## AgPdO3 in Im-3
r2SCAN results
ratio of O(p) PDOS to total DOS at EF: 40 %

## orthorhombic Ag3Pd5O12 in #71
r2SCAN results
ratio of O(p) PDOS to total DOS at EF: 51 %

## cubic CdPd3O4 in #223
r2SCAN results
ratio of O(p) PDOS to total DOS at EF: 18 %